Calculated properties

Crystal  System  Functional  Remark  Result
hydroxylated (0001) surface of α-Al₂O₃ with a bridging OH density of 15.3 nm⁻²  C atom (in a molecule with no bond to the surface; bonded to 4 C) of intact adsorbed dicobalt hexacarbonyl tert-butylacetylene, adsorption density 0.73 nm⁻²  r2SCAN+rVV10  -  d_min(C–C) 1.50 Å; largest bond length d(C–C) 1.54 Å; height above the topmost non-hydrogen atom of the adsorbate-free surface 4.2 Å
clean Cu(111)  C atom (bonded to 4 C) of intact adsorbed dicobalt hexacarbonyl tert-butylacetylene, adsorption density 0.67 nm⁻²  r2SCAN+rVV10  partly dissociated, with a bond stretched by over 18%  d_min(C–C) 1.53 Å; largest bond length d(C–C) 1.56 Å; height above the topmost non-hydrogen atom of the adsorbate-free surface 3.2 Å
monoclinic HfO₂(1̄11) hydroxylated to 2.3 bridged and 2.3 terminal OH groups/nm²  C atom (in C8H10O2Ru; bonded to 3 C and Ru; one of 2 alike) of the adsorbed product of the step Ru(dmbd)(CO)3 → Ru(dmbd)(CO)2* + CO (dmbd = 2,3-dimethylbutadiene), adsorption density 0.76 nm⁻²  r2SCAN+rVV10  the product may have lower forms  d_min(C–C) 1.41 Å; largest bond length d(C–C) 1.50 Å; C–Ru bond length 2.23 Å; height above the topmost non-hydrogen atom of the adsorbate-free surface 3.6 Å